First-principles data

RPBE//rev-vdW-DF2 gives the reaction MoH2Cp2* + H* → MoH2(Cp)* + CpH* on Mo(111) (remark: this method puts whole depositions too far uphill; an adsorbate's ring lies on the surface, and has nearly left its metal) a ΔE_rxn (species adsorbed separately) of -0.34 eV.
r2SCAN ΔSCF on r2SCAN+rVV10 geometries predicts that a Cl atom (bonded to Si) of intact adsorbed SiH2Cl2 on bare, unpassivated (-111) surface of the monoclinic polymorph of ZrO2 (θ = 0.75 nm⁻²) (remark: not checked against measurements; at best metastable, as a reacted form is lower) has a Cl 2p3/2 binding energy shift relative to Cl bonded to Si in gas-phase SiH2Cl2 of -3.10 eV, a ΔBE_initial(Cl 2p3/2) vs. Cl bonded to Si in SiH2Cl2(g) of -1.59 eV and a final-state effect on the Cl 2p3/2 core-electron binding energy shift from Cl bonded to Si in gaseous SiH2Cl2 of -1.51 eV.
HSE06 hybrid DFT predicts that Be on Cd's site in zinc-blende CdS in F-43m (remark: a charge may not be stable; a further charge may be stable) has a maximum stable charge state, q_max of 2 e and a q_min (lowest stable charge state) of 0.00 e.
r2SCAN+rVV10 gives the etch step (*Si)SiCl3 + HCl(g) → *SiH + SiCl4(g) (HCl breaking the last Si-Si back bond; once the site has reacted with 2 HCl) on Si0.5Ge0.5(100)-(2×1):Cl (one Cl per dimer atom) (Si–Cl = 2.04/2.04/2.04 Å and Si–Si = 2.38 Å at the reacting Si before scission of its 2.38 Å bond, 1.22 nm² supercell) (remark: this method missed its lab check on barriers; a higher saddle may lie on the way; a lower path may exist; includes the strain of a crowded layer; may include the relief of strain in an etched pit; one random arrangement of the alloy) a backward barrier from the surface-bound products of 3.43 eV.
DFT-LDA gives Pca2₁ ZrO2 with 12.5% Ce on the cation sites ((001)-oriented film at -2% epitaxial strain, biaxial, one Zr28Ce4O64 special quasirandom structure, uniform switching in which polar layers become spacers and vice versa) (remark: not checked against measurements) an activation barrier for ferroelectric switching of 12.3 meV per formula unit, an energy of the switched state relative to the initial state, with the dopant sites unchanged of 6.6 meV per formula unit and a spontaneous polarization Ps (half the switched charge along c) of 50.8 μC/cm².
transition-state theory on rev-vdW-DF2//r2SCAN+rVV10 gives the reaction O-Ti(C5H5)(NMe2)2* + H2O → O-Ti(C5H5)(NMe2)(OH)* + HNMe2 (co-reactant's ligand exchange; following O-H* + TiCp(NMe2)3 → O-Ti(C5H5)(NMe2)2* + HNMe2; the grafted Ti is bonded to one O of the surface) on (101) surface of α-cristobalite SiO2 with 4.9 Q³ silanols per nm² (slab area 1.63 nm² per cell) (remark: r2SCAN+rVV10 missed its lab check on barriers; a higher saddle may lie on the way; a lower path may exist) a log10 of the pseudo-first-order rate constant (s⁻¹) for reaction of a free site with the gas at 1 Torr and 100 °C of -0.6, a log10 of the pseudo-first-order rate constant (s⁻¹) for reaction of a free site with the gas at 1 Torr and 200 °C of -0.1, a log10 of the pseudo-first-order rate constant (s⁻¹) for reaction of a free site with the gas at 1 Torr and 300 °C of 0.3, a log10 of the pseudo-first-order rate constant (s⁻¹) for reaction of a free site with the gas at 1 Torr and 400 °C of 0.5, a lg(k/s⁻¹) for passage over the barrier from the adsorbed state at 100 °C of 1.8 and a lg(k/s⁻¹) for passage over the barrier from the adsorbed state at 200 °C of 4.1.
LAK on r2SCAN geometries predicts that a Ga atom (bonded to 4 O; 3.26 Å from the defect) at an O vacancy holding one H (charge -1; as H on metal; the missing O was bonded to 2 Ga and 1 Zn; nearest metals Zn at 1.7 Å, Ga at 1.7 Å, Ga at 2.1 Å, Zn at 3.4 Å and Ga at 3.5 Å) in amorphous Ga-Zn mixed oxide with a molar Ga-to-Zn ratio of 1:1 (remark: such values missed their lab check; a learned potential made the glass; metals trap two of the electrons) has a ⁷¹Ga C_Q of -17.4 MHz.
HSE06 hybrid DFT gives the Pt_Al defect in sapphire (Al2O3) (energetically preferred configuration in each charge state) (remark: not checked against measurements) a (+1/0) donor level above the valence band of 4.11 eV, a pressure coefficient of the (+1/0) charge transition level with respect to the valence band edge of 15 meV/GPa and a shift per unit pressure of the (+1/0) trap depth measured from the conduction band edge, EC − ET of 36 meV/GPa.
RPBE gives chromium solute at the Σ11[1-10](113) symmetrical tilt grain boundary in face-centered cubic rhodium (1 solute atom per 0.84 nm²) (remark: the same calculation in r2SCAN missed its lab check) an E_seg at the most favorable segregation site, relative to a substitutional site in bulk Rh (negative if bound) of -0.02 eV.
DFT (PBEsol) gives perovskite SrTiO3 with 2 Na for Sr and 1 O vacancy in 8 formula units (lowest arrangement found, stress-free, space group P1, pseudocubic axes a ≤ b ≤ c, single domain at 0 K and fixed strain) (remark: the same calculation in r2SCAN+rVV10 missed its lab check; a very soft mode makes the permittivity uncertain along one axis; the cell is polar, so this may be a frozen ferroelectric's response; its symmetry isn't settled; omits the quantum motion that keeps real SrTiO3 non-polar) a mean static dielectric constant ε0 of 256, an a-axis static dielectric constant of 530, a static permittivity εb of 131 and a total (ionic + electronic) dielectric constant in the c direction of 107.
DFT-LDA gives w-GaN:Cr with Cr at 16.7% of cation sites (σ = 0, Ga40Cr8N48 SQS (one configuration), lowest path found for P reversal of 48 f.u., no constraint on the path) (remark: not checked against measurements) an activation barrier for ferroelectric switching of 117.0 meV per formula unit.
binary-encounter-Bethe (BEB) theory on G0W0 levels//ωB97X-D3(BJ) predicts that gaseous Rh(NH2)2 (name: diamidorhodium) (remark: not checked against measurements) has a total electron ionization cross section at 50 eV of 12.7 Å², a total electron ionization cross section at 70 eV of 13.3 Å², a total electron ionization cross section at 100 eV of 13.0 Å², a total electron ionization cross section at 200 eV of 10.6 Å², a total electron ionization cross section at 500 eV of 6.32 Å² and a total electron ionization cross section at 1000 eV of 3.86 Å².
TASK gives interstitial Si near the interface of HfO2/SiO2 on Si(001) (1.3 Å into the amorphous HfO2 from interface 2, the first interface of SiO2 with HfO2, bonded to 1 Hf + 3 O at charge +2, bonded to 3 O + 1 Si at charge 0) (remark: one site in one model; shallow levels aren't counted; includes a wider rearrangement of the stack; its depth differs with its charge) a q(EF = E_VBM), Si of 2 e and a stable charge state at the Si CBM of 0.00 e.
HSE06 on r2SCAN geometries predicts that an O atom (bonded to 2 In and 2 Ga; 3.93 Å from the defect) at an O vacancy holding one H (charge -1; as H on metal; the missing O was bonded to 3 In; nearest metals In at 1.9 Å, In at 2.0 Å, In at 2.4 Å, In at 3.0 Å and Ga at 3.5 Å) in amorphous phase of In-Ga-Zn-O with 3:2:1 cation stoichiometry (remark: such values missed their lab check; a learned potential made the glass; metals trap two of the electrons, and in HSE06 such forms are almost never as stable as charge +1) has a ¹⁷O quadrupolar coupling constant C_Q of 2.51 MHz.
RPBE ΔSCF on r2SCAN+rVV10 geometries gives a surface N atom (bonded to 4 Ta, and to Si of the adsorbate; 0.6 Å below the adsorbate-free surface's top heavy atom) beside reacted SiCl2 (split into ClSi (on N and Ta) and Cl (on Ta)) on distorted, bare (100) slab of cubic TaN (θ = 0.65 nm⁻²) (remark: its lab check passed, but had no case like this; the thin slab distorts; the surface is metastable, as it has a lower form; includes a rearrangement of the slab; the slab is probably too thin, so it may be 0.4 eV off; other products may be lower) a N 1s core-level binding energy (CLBE, Fermi-level reference, aligned to one measured peak) of 396.97 eV and a N 1s CLS relative to the substrate component of -1.48 eV.
DD-RSH-CAM predicts that the N_i defect in cubic O3Sc2 (remark: a lower state may be missing; the guest may have taken a host atom's site; the host's gap may be too wide; this method missed its lab check) has a (−1/−3) transition level above the valence band of 4.47 eV and a (−1/−3) transition level below the conduction band of 2.81 eV.
r2SCAN+rVV10 predicts that the etch step F2(g) → F (on a further H) + F (on a further Si), with the surface's Si-H parted, which frees HF (the first reaction of F2 near the Si-H end group's bond of (*Si)(*SiH)2SiH) on H-Si(110) surface with each top Si atom singly terminated (supercell cross-section 1.25 nm²) has a ΔZPE of reaction, from isolated reactants to product of 0.06 eV.
HSE06 hybrid DFT gives the La_Hf defect in o-HfO2 in Pca21, #29 (charge +1, spin 1, about C1 symmetry, nucleus: La with 8 O at 2.28 to 3.03 Å, part of the defect, 4.7 Å from the atom with the most spin) (remark: a lower, rearranged state exists; the defect's images may have set the spin's place; the electron may be partly the host's own; the isotropic part lacks core polarization) an A_iso(¹³⁹La) of 70.3 MHz and an anisotropic ¹³⁹La hyperfine coupling constant b (A∥ = a + 2b) of 22.3 MHz.
r2SCAN with half a core hole gives an O atom (neighbours Zn at 1.93 Å (which has 4 O), Zn at 2.05 Å (4 O), Zn at 2.05 Å (4 O), Zn at 2.10 Å (5 O)) in amorphous In-Zn mixed oxide with a molar In-to-Zn ratio of 1:2 (no defects, quench no. 3, restructured to lower energy, spectral broadening 1 eV, energy calibration based on the experimental peak position of ZnO) (remark: such values missed their lab check; a learned potential made the glass) an oxygen K-edge photoabsorption onset (defined by σ reaching 0.25 Mb) of 531.46 eV, a centroid energy of the O K-edge absorption spectrum between 528 and 548 eV of 538.79 eV, a position of the 1st of 2 absorption peaks at the O K edge of 536.2 eV and an O K-edge NEXAFS peak energy (2nd peak out of 2) of 546.1 eV.
rev-vdW-DF2 predicts that the dissociation of adsorbed AlI3 into adsorbed AlI2 and I on the Cl-covered, Al-terminated Al3Ti(110) surface (10.0 Cl nm⁻²) (cell cross-section 1.4 nm^2) (remark: this method missed its lab check on clean surfaces' barriers; the layer has a lower arrangement that the search missed; the surface itself rearranges; may include a further rebuilding of the surface) has an apparent activation barrier, referenced to the gas-phase reactant of 0.48 eV.
HSE06 on r2SCAN geometries gives interstitially incorporated Ni in amorphous GeO2 (net charge 0, mean of per-cell minimum-energy sites) (remark: not checked against measurements; a learned potential made the glass) an incorporation energy relative to an isolated Ni atom of -3.22 eV.
r2SCAN on r2SCAN+rVV10 geometries gives an O atom (in C2F3O2; bonded to C, and to Sn of the surface) of the adsorbed product of the step OH* + CF3COOH → O2CCF3* + H2O on hydroxylated rutile SnO2(110) slab, 4.7 terminal OH and 4.7 μ-OH per nm² (θ = 0.78 nm⁻²) (remark: the product may have lower forms) an atoms-in-molecules (AIM) charge on O in the ground state of -1.25 e, a Bader atomic charge q(O) in the core-hole final state, hole charge counted of -0.73 e and a Bader electron gain ΔN of the adsorbate in response to core ionization (overestimates the transferred charge) of 0.22.
r2SCAN with a full core hole gives an O atom (neighbours Ga at 2.01 Å (which has 4 O), Ga at 2.01 Å (4 O), Zn at 2.06 Å (4 O), Zn at 2.14 Å (4 O); 2.21 Å from the defect) at an O vacancy (charge +2; the missing O was bonded to 1 In, 1 Ga and 2 Zn; nearest metals Zn at 2.1 Å, Zn at 2.2 Å, In at 2.4 Å, Ga at 2.5 Å and In at 3.0 Å) in amorphous phase of In-Ga-Zn-O with 2:1:3 cation stoichiometry (remark: such values missed their lab check; a learned potential made the glass) a defect-induced shift of the same atom's O K-edge onset of -0.02 eV and a defect-induced shift of the same atom's O K-edge absorption centroid of -0.59 eV.
HSE06 hybrid DFT predicts that K on Dy's site in Dy2O3 in Ia-3 (on the 8a site with 6 O neighbours at a mean 2.28 Å) (remark: a charge may not be stable; the host's gap may be too narrow; 4f levels left out) has a (0/−1) acceptor level above the valence band of 0.85 eV, a (0/−1) acceptor level below the conduction band of 4.61 eV, a (−1/−2) double acceptor level above the valence band of 1.06 eV and a (−1/−2) double acceptor level below the conduction band of 4.40 eV.
optB88-vdW//rev-vdW-DF2 predicts that the reaction Ru(acac)3(g) + 69/4 O2(g) → Ru(s) + 15 CO2(g) + 21/2 H2O(g) (acac: acetylacetonate) (remark: this method missed its lab check, putting depositions too far uphill) has an electronic energy change of the reaction, ΔE of -70.62 eV, a ΔG_rxn (200 °C, each gas at 1 bar) of -74.96 eV, a ΔG_rxn (300 °C, each gas at 1 bar) of -75.91 eV and a ΔG_rxn (400 °C, each gas at 1 bar) of -76.86 eV.
RPBE//rev-vdW-DF2 predicts that the elementary step Co(CH2CHCH2)(CO)3* → Co(CO)3* + CH2CHCH2* on the Co/Si termination of CoSi(100) in the presence of 14.1 preadsorbed Si atoms/nm² (cell cross-section 1.56 nm^2) (remark: the barrier may be far too high, as the path may not begin at the reactant's lowest pose; the surface itself rearranges; DFT didn't follow the whole path; it binds differently on the clean surface) has a transition-state energy relative to that on the clean surface, both referenced to the gas phase of 0.29 eV.
rev-vdW-DF2 predicts that dissociation of adsorbed SiHCl3 into SiHCl2* and Cl* on Si-terminated MoSi2(112) (tetragonal phase) bearing 8.1 CO per nm² (cell cross-section 1.24 nm^2) (remark: the layer has a lower arrangement that the search missed; the barrier may be too high, as the path starts above the reactants' lowest state; the surface itself rearranges; counts from the reactant's rearranged layer; the top may be too high, as its layer is in a higher form than the reactant's; may include a further rebuilding of the surface; a lower path, on which other bonds change too, may exist) has a d(Si–Cl) at the transition state for the bond being cleaved of 2.33 Å, a ν‡ (magnitude of the imaginary frequency, fixed slab) of 114 cm-1, a q_ads(TS), net Bader charge of -0.17 e and an E_ZPE(TS) − E_ZPE(IS) of -0.03 eV.
HSE06 on r2SCAN geometries gives interstitially incorporated Li in amorphous GeS2 (midgap Fermi level) (remark: not checked against measurements; a learned potential made the glass; the cell was lower at charge 0, which isn't counted; the guest binds to a flaw of the glass in some cells) an energetically favored charge state of 1 e.
DD-r2SCAN predicts that Ge on Si's site next to Ge on Si's site in beta-Si3N4 in P63/m (net spin 1 μB at charge -1 and 0 μB at charge -2, in a metastable form at charge -1) (remark: it has rearranged away from the named sites; one charge is never the lowest (negative U)) has a (−1/−2) double acceptor level above the valence band of 3.87 eV and a (−1/−2) double acceptor level below the conduction band of 3.08 eV.
r2SCAN meta-GGA predicts that Zn on Si's site in ZrSiO4 in I41/amd has a shortest Zn–O bond length, q = -1 of 1.82 Å, a Zn dopant offset from the lattice site at q = -1 of 0.01 Å, a shortest Zn–O bond length, q = -2 of 1.86 Å and a Zn dopant offset from the lattice site at q = -2 of 0.01 Å.
r2SCAN on HSE06 geometries predicts that the Ni_La defect in A-La2O3 (charge +1, spin 2, about Cs symmetry, nucleus: La with 7 O at 2.37 to 2.76 Å, 3.93 Å from the atom with the most spin, mean of 2 alike) (remark: a lower, rearranged state exists) has a spin-up minus spin-down electron count in the atom's Voronoi cell of 0.005 electrons.
HISS + transition-state theory with a kT/h prefactor predicts that nitrogen vacancy near the Al2SiO5/GaN(0001) interface (6.2 Å into the GaN from interface 2, the N face, (000-1), of GaN against Al2SiO5, total charge +2, reaction: H in the N vacancy → the vacancy + H on a nearby anion) (remark: one path at one site in one model; the products have a lower arrangement; not checked against measurements) has a log10 kr (s⁻¹, ZPE-corrected, T = 125 °C) of 2.1 and a log10 kr (s⁻¹, ZPE-corrected, T = 400 °C) of 6.8.